Computed values

At the r²SCAN+rVV10 level, C20H14N2O2 (space group P21/c) shows an effective hole mass parallel to b of 1.1 m₀.
According to r²SCAN+rVV10, Br6 Cs1 Np1 Rb1 (space group P-31c) has an in-plane (ab) hole effective mass of 21 m₀ and an effective mass of holes in the c direction of 3.6 m₀.
According to r²SCAN+rVV10, Br4 K1 O1 Os1 (space group C2/m) has an effective hole mass parallel to b of 0.75 m₀, a hole effective mass at 3° from the a axis of 1.6 m₀ and a hole effective mass at 3° from the c* axis of 18 m₀.
According to r²SCAN+rVV10, C18H26Mo4N6O14 (space group P-1) has a hole mass mh at 6° off the b-axis of 12 m₀ and a hole effective mass at 6° from the a axis of 47 m₀.